First-principles data

tetragonal La₄CaSe₅ in I4/m, neutral carbon interstitial (Cᵢ), 30-atom cell | GAM | density of states within about 0.4 eV of the Fermi level 1.030 states/eV per atom
(010) monoclinic V₂Sc₂O₇ surface in C2/m, 4.4 Å film | r2SCAN+D3(BJ) | largest spin moment on one atom 0.806 μB